Computed values

Within r²SCAN, C<sub>2</sub>O<sub>6</sub>RbSm in C2/c (remark: without LO-TO splitting) is found to have an ω<sub>max</sub>(Γ) of 1517 cm⁻¹.